Simulation summary

LiCa<sub>2</sub>PSe (space group P4/mmm), -4.5% (001) biaxial strain
functional: DD-r2SCANH
calculated band gap: 2.59 eV

Cs<sub>2</sub>MoOF<sub>5</sub> (space group I4mm), (001) in-plane biaxial strain of -3.6%, no out-of-plane cell relaxation
functional: PBEsol0
calculated band gap: 3.94 eV

PtIn<sub>2</sub> intermetallic (space group Fm-3m), +2.25% axial strain along [110] at fixed cross-section
functional: HSE
calculated band gap: 0.00 eV

Sc<sub>3</sub>Os<sub>3</sub>Ge<sub>2</sub>Si (space group P-62m)
functional: HSE
calculated band gap: 0.00 eV

GaBP<sub>2</sub> (space group P-4m2)
functional: PBEsol+D3
calculated band gap: 0.33 eV

Lu<sub>2</sub>CN<sub>2</sub>O<sub>2</sub> (space group P-3m1)
functional: HSE
calculated band gap: 5.20 eV

yttrium titanium aluminum carbide (YTi<sub>2</sub>AlC) (space group P4/mmm)
functional: HSE
calculated band gap: 0.00 eV

Heusler HfNi<sub>2</sub>Ga
functional: MS-B86bl
calculated band gap: 0.00 eV

Cd<sub>4</sub>MgZnSe<sub>5</sub>Te (space group Cm)
functional: LDA
calculated band gap: 0.55 eV

mercury zinc sulfide (Hg<sub>3</sub>Zn<sub>4</sub>S<sub>7</sub>) (space group I-4m2)
functional: GGA-PBEsol
calculated band gap: 0.63 eV

MnFe2Ni (space group I4/mmm), -1% biaxial strain in the (001) plane
functional: LDA
remark: doubtful
calculated band gap: 0.00 eV

Mn<sub>2</sub>OSe (space group Fdd2)
functional: r2SCAN+rVV10
calculated band gap: 1.65 eV